Calculated properties

1. P63/mmc Sr(0001) on Pm-3m TiTc(110), fit 4: r²SCAN+rVV10 work of separation 1.90 J/m², shortest distance across 2.89 Å, contact potential -1.97 eV
2. YBiHf$_{2}$O$_{8}$ (space group Fmm2): r²SCAN volume 12.0 Å³ per atom
3. Al28Ti3O45 (space group P321): r²SCAN density 4.11 g/cm³, cohesive energy 6.44 eV/atom
4. cubic zinc sulfide (111)A with a body-centered cubic tungsten(111) overlayer, coincidence cell 2: r²SCAN+rVV10 shortest distance across 2.36 Å, interface dipole 0.835 eV
5. Ba$_{3}$ThN$_{2}$Br (space group R3m): r²SCAN+rVV10 (remark: the magnetic order is undecided) magnetic moment 0.14 μB per atom
6. InTe (space group Fm-3m), (311) surface: r²SCAN+rVV10 surface energy 0.44 J/m²
7. Fm-3m MgO(100) on P-3m1 CaMg2As2(0001), fit 2: r²SCAN+rVV10 with HSE06 band edges valence offset (film less substrate) -3.48 eV, conduction offset (film less substrate) 1.37 eV
8. NaLa2CuGa2Ta2O12 (space group P42/n), (001) surface: r²SCAN surface energy 1.23 J/m²
9. orthorhombic Sr$_{3}$Sn$_{2}$O$_{7}$(100) with an orthorhombic strontium hafnate (010) overlayer: r²SCAN+rVV10 work of separation 2.86 J/m², shortest distance across 2.07 Å, interface dipole 1.53 eV
10. F-43m BeTe(110) on P-4m2 Ga2AsP(100) [zincblende (110)]: r²SCAN+rVV10 with HSE06 band edges valence offset (film less substrate) -0.0641 eV, conduction offset (film less substrate) 0.560 eV
11. tetragonal Ca$_{4}$As$_{2}$O(001) with a cubic potassium oxide (110) overlayer, coincidence cell 2: r²SCAN+rVV10 work of separation 0.991 J/m², shortest distance across 2.12 Å, interface dipole -2.76 eV
12. cubic LuRh$_{2}$(100)/cubic calcium oxide (100) interface: r²SCAN+rVV10 with HSE06 band edges (remark: this method failed a lab check: a barrier's change between two metals on one substrate) electron barrier 1.66 eV, hole barrier 3.65 eV
13. Hf$_{5}$Al$_{4}$ (space group P6$_{3}$/mcm): r²SCAN magnetic moment 0.00 μB per atom
14. monoclinic strontium metasilicate (10$\bar{1}$) with a trigonal magnesium chloride (0001) overlayer: r²SCAN+rVV10 work of separation 0.440 J/m², shortest distance across 1.92 Å, interface dipole 1.57 eV
15. cubic sodium bromide (100)/B1 lithium hydride (100): r²SCAN+rVV10 with HSE06 band edges valence offset (film less substrate) -1.41 eV, conduction offset (film less substrate) -0.0350 eV
16. CdTe/MgSe0.3125Te0.6875 on MgSe0.3125Te0.6875(001): HSE06 + SOC electron barrier from the first layer into the second 0.730 eV, hole barrier from the first layer into the second 0.862 eV, calculated first layer's gap 1.22 eV, calculated second layer's gap 2.81 eV